* ordered Sn0.125Si0.875 (#115), on the lattice of GeSi7: GGA-PBEsol (remark: doubtful: the k-mesh, or the interpolation on it, may be too coarse) transverse sound velocity vt of the polycrystalline aggregate 3.789 km/s, θD from elastic constants 459.7 K
* SrCaSn2O6 (Pmma), Pmma order with 67% unlike pairs: r²SCAN total-energy difference E − E(ordered Imm2) 4.229 meV/atom
* Sr2TiRuO6 (P4/mmm), +3.6% biaxial strain in the (100) plane: HSEsol calculated E_gap 0.00 eV
* Zr3Mo4CrN8 (#156): PET-OMat-S (machine-learned potential) volume 10.8 Å³ per atom
* MgCdZnS3 (#156), -1.2% biaxial strain in the (0001) plane: GGA-PBE volume 22.7 Å³ per atom
* WCu5 (#182), at 6 GPa: PET-MAD-S 1.6 (machine-learned potential) volume 11.9 Å³ per atom
* Mg2SnTiO6 (P4/mmm), at 3 GPa: rigid-ion Morse (force field) volume 11.7 Å³ per atom
* CoPdNi2 (#12), +1% uniaxial strain along [100]: GGA-PBE volume 12.2 Å³ per atom